With r2SCAN+rVV10, we obtain for C₁₅H₁₄BrN₃O₂S [#2] an electron effective mass m* of 5.10 m_e.

Calculations on C10H10Cl2CoN2O2 [C2/c] with r2SCAN+rVV10 yield an electron effective mass m* of 10.00 m_e.

With r2SCAN+rVV10, we obtain for LiSn(NH₂)₃ [#14] an electron effective mass m* of 0.87 m_e.

With DFT-r2SCAN, we obtain for Na₃AuO₂ [#136] an electron effective mass m* of 1.50 m_e.

Calculations on C₁₄H₁₆N₂O₂S₄ [#14] with r2SCAN+rVV10 yield an electron effective mass m* of 6.10 m_e.

With DFT-r2SCAN, we obtain for SrCuPaS₄ [#11] an electron effective mass m* of 12.00 m_e.

Calculations on ordered Cs₁.₅Na₀.₅ThS₃ [#12] with r2SCAN+rVV10 yield an electron effective mass m* of 0.76 m_e.

With r2SCAN+rVV10, we obtain for CdCl₂ [#164] an electron effective mass m* of 0.38 m_e.

Calculations on La₁₁Mn₃C₁₈ [#148] with DFT-r2SCAN yield an electron effective mass m* of 1.50 m_e.

Calculations on Pb(IO₃)₂ [#14] with DFT-r2SCAN yield an electron effective mass m* of 1.40 m_e.

With r2SCAN+rVV10, we obtain for C₇H₅LaO₇S [#2] an electron effective mass m* of 8.20 m_e.

With DFT-r2SCAN, we obtain for CuScS₂ [#12] an electron effective mass m* of 1.10 m_e.

Calculations on AgRuH₂Cl₈ [#2] with r2SCAN+rVV10 yield an electron effective mass m* of 3.90 m_e.

With r2SCAN+rVV10, we obtain for C₂₀H₂₀Br₄O₈ [#2] an electron effective mass m* of 3.80 m_e.

With DFT-r2SCAN, we obtain for LiBiMgF₆ [#163] an electron effective mass m* of 1.20 m_e.

Calculations on Tl₂CoBr₄ [#11] with r2SCAN+U+rVV10 yield an electron effective mass m* of 7.60 m_e.

With r2SCAN+U, we obtain for CoIn₂GeO₆ [#146] an electron effective mass m* of 0.25 m_e.

With DFT-r2SCAN, we obtain for LiMg₂ScSe₄ [#10] an electron effective mass m* of 0.70 m_e.

With r2SCAN+U, we obtain for MnFe(PO₄)₂ [#11] an electron effective mass m* of 2.00 m_e.

Calculations on C₂₄H₄₈N₂O₂ [#2] with r2SCAN+rVV10 yield an electron effective mass m* of 2.20 m_e.

With r2SCAN+rVV10, we obtain for TlPuGe₂Br₈ [#2] an electron effective mass m* of 25.00 m_e.

With DFT-r2SCAN, we obtain for NaC3O3N3H3Cl [P63/mmc] an electron effective mass m* of 2.70 m_e.

Calculations on Hg3Sb2Br2 [P-1] with r2SCAN+rVV10 yield an electron effective mass m* of 0.13 m_e.

With r2SCAN+rVV10, we obtain for Na₂In₂GeS₆ [#9] an electron effective mass m* of 0.52 m_e.

Calculations on C16H12N2O6Zn [P-1] with r2SCAN+rVV10 yield an electron effective mass m* of 3.90 m_e.

With r2SCAN+U, we obtain for Ba₃U₂PuO₉ [#8] an electron effective mass m* of 1.90 m_e.

Calculations on Li₃BaSr₂BiSb₂ [#38] with r2SCAN+rVV10 yield an electron effective mass m* of 0.36 m_e.

With r2SCAN+rVV10, we obtain for TlTmSe₂ [#166] an electron effective mass m* of 0.86 m_e.

With DFT-r2SCAN, we obtain for AgPO₃ [#14] an electron effective mass m* of 0.52 m_e.

With r2SCAN+rVV10, we obtain for BaNiUSe₃ [#63] an electron effective mass m* of 4.00 m_e.

Calculations on Cu₂CoO₃ [#59] with r2SCAN+U yield an electron effective mass m* of 3.60 m_e.

Calculations on Fr₂NaTbI₆ [#225] with r2SCAN+rVV10 yield an electron effective mass m* of 1.30 m_e.